First-principles data

- V3HfSi2C2 [P3m1]: DFT (r2SCAN) volumetric mass density 6.994 g cm⁻³, ⟨d_NN⟩ 2.196 angstrom, unit-cell parameter a 3.035 angstrom, c 12.24 angstrom, ⟨d⟩ from the Si site to its 12 NNs 2.816 angstrom
- SnRbH [P21/m]: hybrid DFT (HSE06) volumetric mass density 3.662 g cm⁻³, ⟨d_NN⟩ 2.150 angstrom, unit-cell parameter a 5.738 angstrom, b-axis lattice constant 4.674 angstrom, c 7.491 angstrom, lattice parameter β (conventional cell) 112.2 degrees
- CuNb5 [Cmmm]: DFT (r2SCAN) volumetric mass density 8.589 g cm⁻³, ⟨d_NN⟩ 2.760 angstrom, unit-cell parameter a 4.531 angstrom, b-axis lattice constant 13.36 angstrom, c 3.373 angstrom, average distance from the Nb site to the atoms in its nearest-neighbour shell 2.976 angstrom
- NiRhIrTa [Pmmm]: DFT (r2SCAN) volumetric mass density 16.02 g cm⁻³, ⟨d_NN⟩ 2.673 angstrom, unit-cell parameter a 3.695 angstrom, b-axis lattice constant 3.864 angstrom, c 3.883 angstrom, ⟨d⟩ from the Ta site to its 12 NNs 2.697 angstrom
- Pd2InCa [P4/mmm]: DFT (r2SCAN) volumetric mass density 8.047 g cm⁻³, ⟨d_NN⟩ 2.910 angstrom, average distance from Ca to its 8 nearest neighbors 2.910 angstrom, average distance from In to its 8 nearest neighbors 2.910 angstrom
- Zn2Co3Ta [P4/mmm]: DFT-PBEsol volumetric mass density 11.08 g cm⁻³, ⟨d_NN⟩ 2.504 angstrom, unit-cell parameter a 2.987 angstrom, c 8.207 angstrom, ⟨d⟩ from the Ta site to its 8 NNs 2.531 angstrom
- InAu2Ni [P4/mmm]: DFT (r2SCAN) volumetric mass density 14.19 g cm⁻³, ⟨d_NN⟩ 2.732 angstrom, unit-cell parameter a 3.203 angstrom, c 6.472 angstrom, ⟨d⟩ from the In site to its 12 NNs 3.001 angstrom
- ordered CaAuAs0.5P0.5 [Cm]: DFT (r2SCAN) volumetric mass density 7.339 g cm⁻³, ⟨d_NN⟩ 2.680 angstrom, average distance from As to its 3 nearest neighbors 2.543 angstrom, average distance from P to its 3 nearest neighbors 2.411 angstrom
- Pb3CdSe3Te [R3m]: hybrid DFT (HSE06) volumetric mass density 6.923 g cm⁻³, ⟨d_NN⟩ 2.746 angstrom, unit-cell parameter a 10.20 angstrom, c 8.772 angstrom, ⟨d⟩ from the Pb site to its 4 NNs 3.032 angstrom
- Zr4C2SbP [P-6m2]: DFT (r2SCAN) volumetric mass density 6.650 g cm⁻³, ⟨d_NN⟩ 2.472 angstrom, unit-cell parameter a 3.450 angstrom, c 13.12 angstrom, ⟨d⟩ from the Zr site to its 3 NNs 2.353 angstrom
- Pb2MgSSe2 [Imm2]: DFT (r2SCAN) volumetric mass density 6.794 g cm⁻³, ⟨d_NN⟩ 2.834 angstrom, unit-cell parameter a 4.091 angstrom, b-axis lattice constant 5.955 angstrom, c 12.62 angstrom, ⟨d⟩ from the Mg site to its 6 NNs 2.810 angstrom
- Sc2CdO4 [R3m]: DFT (r2SCAN) volumetric mass density 4.754 g cm⁻³, ⟨d_NN⟩ 2.087 angstrom, unit-cell parameter a 3.426 angstrom, c 27.46 angstrom, ⟨d⟩ from the Cd site to its 4 NNs 2.178 angstrom
- Pd5Mn [Cmmm]: DFT (r2SCAN) volumetric mass density 10.92 g cm⁻³, ⟨d_NN⟩ 2.745 angstrom, unit-cell parameter a 3.888 angstrom, b-axis lattice constant 11.78 angstrom, c 3.899 angstrom, ⟨d⟩ from the Mn site to its 12 NNs 2.751 angstrom
- MoSi2-type PdZr2: DFT-PBEsol volumetric mass density 8.234 g cm⁻³, ⟨d_NN⟩ 2.871 angstrom, unit-cell parameter a 3.315 angstrom, c 10.61 angstrom, ⟨d⟩ from the Zr site to its 14 NNs 3.142 angstrom [experiment: a = 3.306, c = 10.894 Å (MoSi2 type); PdZr2 (amorphous): density = 7.84 g/cm³ (melt-spun metallic glass, nominal composition)]
- ordered Sr0.5Ca0.5PbO3 [Pmc21]: DFT (r2SCAN) volumetric mass density 7.448 g cm⁻³, ⟨d_NN⟩ 2.221 angstrom, unit-cell parameter a 8.271 angstrom, b-axis lattice constant 5.763 angstrom, c 5.969 angstrom, ⟨d⟩ from the Pb site to its 6 NNs 2.179 angstrom
- InPt2F8 [C2/m]: r2SCAN+rVV10 (remark: doubtful: two programs disagree under rVV10) volumetric mass density 7.121 g cm⁻³, unit-cell parameter a 8.204 angstrom, b-axis lattice constant 7.013 angstrom, lattice parameter β (conventional cell) 106.7 degrees